{"formula": "BaRh2Si9", "sg": "C2/c", "xc": "HSE06 + SOC", "Seebeck coefficient α without doping (third most conductive axis, T = 300 K) [μV K⁻¹]": 129, "Seebeck coefficient α without doping (third most conductive axis, T = 600 K) [μV K⁻¹]": -5, "Seebeck coefficient α without doping (third most conductive axis, T = 900 K) [μV K⁻¹]": -37}
{"formula": "SiO2", "sg": "C222", "xc": "r²SCAN", "square of the largest thickness-shear coupling factor k [%]": 0.0, "maximum effective transverse piezoelectric stress constant of a clamped thin film [C m⁻²]": 0.02, "largest energy harvesting figure of merit e31,f²/ε [GPa]": 0.02}
{"formula": "LiAsF6·H2O", "sg": "Imma", "xc": "r²SCAN", "average on-site harmonic force constant for lithium [N/m]": 46, "average on-site harmonic force constant for hydrogen [N/m]": 291, "average on-site harmonic force constant for arsenic [N/m]": 850, "average on-site harmonic force constant for oxygen [N/m]": 598, "average on-site harmonic force constant for fluorine [N/m]": 190}
{"formula": "HfZrO4", "sg": "Cmmm", "case": "holes", "xc": "r2SCAN + SOC", "Seebeck coefficient α for a doping density of 1e+18/cm³ at 900 K [μV K⁻¹]": 730, "Seebeck coefficient α for a doping density of 1e+19/cm³ at 900 K [μV K⁻¹]": 532, "Seebeck coefficient α for a doping density of 1e+20/cm³ at 900 K [μV K⁻¹]": 336, "Seebeck coefficient α for a doping density of 1e+21/cm³ at 900 K [μV K⁻¹]": 160}
{"formula": "Cs2La2CeS6", "sg": "C2/m", "case": "at 600 K", "xc": "r2SCAN+rVV10", "frequency at which the normalised accumulated lattice thermal conductivity reaches 50% [1/cm]": 59, "frequency at which the normalised accumulated lattice thermal conductivity reaches 90% [1/cm]": 115}
{"formula": "YScO2Se", "sg": "P21/m", "case": "electrons", "xc": "HSE06 + SOC", "Seebeck coefficient α for a doping density of 1e+18/cm³ at 300 K [μV K⁻¹]": -511, "Seebeck coefficient α for a doping density of 1e+19/cm³ at 300 K [μV K⁻¹]": -314, "Seebeck coefficient α for a doping density of 1e+20/cm³ at 300 K [μV K⁻¹]": -136, "Seebeck coefficient α for a doping density of 1e+21/cm³ at 300 K [μV K⁻¹]": -36}
{"formula": "Sr4BiO7", "sg": "P2_1", "xc": "r²SCAN", "rms displacement of Sr along the a axis at 298 K [Å]": 0.082, "u_rms(Sr) along b at 298 K [Å]": 0.096, "root-mean-square displacement of strontium along the c axis at 298 K [Å]": 0.088, "rms displacement of Bi along the a axis at 298 K [Å]": 0.063, "u_rms(Bi) along b at 298 K [Å]": 0.067, "root-mean-square displacement of bismuth along the c axis at 298 K [Å]": 0.064}
{"formula": "Ba2SrMoO6", "sg": "I4/m", "case": "holes", "xc": "HSE06 + SOC", "Seebeck coefficient α for a doping density of 1e+18/cm³ at 300 K [μV K⁻¹]": 801, "Seebeck coefficient α for a doping density of 1e+19/cm³ at 300 K [μV K⁻¹]": 603, "Seebeck coefficient α for a doping density of 1e+20/cm³ at 300 K [μV K⁻¹]": 404, "Seebeck coefficient α for a doping density of 1e+21/cm³ at 300 K [μV K⁻¹]": 205}